Simulation summary

We ran PBE on ordered GaP0.5Sb0.5 (space group P3m1, No. 156) and found that its volume per atom is 25.3 Å^3/atom.
We ran PBEsol on MoFeGe (space group P-62m, No. 189) (remark: not the ground state) and found that its ΔHf is -0.11 eV/atom.
We ran SCAN on TaNbN2 (space group Imm2) and found that its volume per atom is 10.9 Å^3/atom.
When Sn6S5Se (space group Amm2, No. 38) is calculated with HSE06, the calculated band-gap energy is 0.35 eV.